Calculated properties

When monoclinic SnSiO4 (P21) is calculated with MACE-MPA-0+D3(BJ) (machine-learned potential), the E_f is -2.3 eV/atom.

When rhombohedral Mg2Zn3S3Se2 (R3m) is calculated with DFT (PBEsol), the E_f is -1.0 eV/atom.

When tetragonal Nb4SiCN2 (I4/mmm) is calculated with SCAN (remark: doubtful: it includes the strain energy of another functional's geometry), the E_f is -0.4 eV/atom.

When TiPtSi2 (Pmn21) is calculated with DFT (PBE), the E_f is -0.6 eV/atom.

When trigonal Al2CS (P3m1) is calculated with r2SCAN+D3(BJ) (remark: doubtful: it includes the strain energy of another functional's geometry), the E_f is -0.6 eV/atom.

We ran PET-OMat-S (machine-learned potential) on a two-dimensional crystal of rhombohedral MnGeCl6 (R3) (1L) (remark: doubtful: it includes the strain energy of another functional's geometry) and found that its E_f is -1.1 eV/atom.

We ran DFT (PBEsol) on trigonal InAl2P3 (P3m1) and found that its E_f is -0.4 eV/atom.

When V10B4PbSi (I422) is calculated with PET-OMAD-S (machine-learned potential), the E_f is -0.5 eV/atom.

When HfZr2TiSO7 (C2) is calculated with MACE-MPA-0+D3(BJ) (machine-learned potential), the E_f is -3.1 eV/atom.

We ran DFT (PBEsol) on trigonal Ba3ZrTi2O9 (P-3m1) and found that its E_f is -3.3 eV/atom.

When HfSnGeSiO8 (P-1) is calculated with MACE-MPA-0 (machine-learned potential), the E_f is -2.4 eV/atom.

Measurements on PbBi2Te4 (R-3m) find a formation enthalpy of -168.5 kJ/mol, or -0.2495 eV/atom (298 K). When rucklidgeite (PbBi2Te4) is calculated with DFT (PBE) (remark: doubtful: it includes the strain energy of another functional's geometry), the E_f is -0.3 eV/atom.

We ran DFT (PBEsol) on monoclinic Al5InGa2P2As6 (Pm) and found that its E_f is -0.4 eV/atom.

When monoclinic In3GaAl4P6As2 (Cm) is calculated with DFT (PBE), the E_f is -0.4 eV/atom.

We ran MS2 on cubic germanium antimonide (GeSb) (Fm-3m) (remark: doubtful: it includes the strain energy of another functional's geometry) and found that its E_f is 0.1 eV/atom.

Experiment gives TiS (P63/mmc) a formation enthalpy of -65 kcal/mol (298 K). When NiAs-type titanium monosulphide is calculated with MACE-MPA-0 (machine-learned potential), the E_f is -1.5 eV/atom.